F/Si(100) at a coverage of 13.5 atoms/nm² (starting from the clean p(2×2) buckled-dimer surface), one impact of a neutral 75 eV Ar atom, perpendicular incidence, impact site 0.1 Å from the centre of the largest hollow among the top atoms, path missing F (0.5 Å below the top) by 1.44 Å and Si (3.5 Å below the top) by 0.89 Å, slab temperature 0 K; RPBE on r2SCAN geometries (remark: not checked against measurements; the slab is thin for this impact; one trajectory, not a mean); lasting energy change (of the relaxed slab holding the Ar and whatever left it, at rest, over the untouched slab and the free projectile) 9.68 eV
amorphous SiO$_{2}$ with fluorine, reconstructed, one impact of a neutral 25 eV Kr atom, incident along the surface normal, aim point 0.1 Å from the topmost Si, trajectory 0.89 Å from F (0.8 Å above the top) and 0.10 Å from Si (0.4 Å below the top), T = 0 K; PBEsol on r2SCAN geometries (remark: not checked against measurements; one trajectory, not a mean; a learned potential made the glass); lasting energy change (of the relaxed slab and whatever left it, at rest, over the untouched slab and the free projectile) 5.14 eV
HfO$_{2}$($\bar{1}$11) (monoclinic, fluorinated, 18.3 F/nm²), one impact of a neutral 75 eV Ar atom, perpendicular incidence, path 1.14 Å from F lying 1.0 Å above the top and 1.30 Å from Hf lying 0.5 Å below the top, slab temperature 0 K; RPBE on r2SCAN geometries (remark: not checked against measurements; a longer run might end differently; one trajectory, not a mean); lasting energy change (of the relaxed slab holding the Ar and whatever left it, at rest, over the untouched slab and the free projectile) 0.35 eV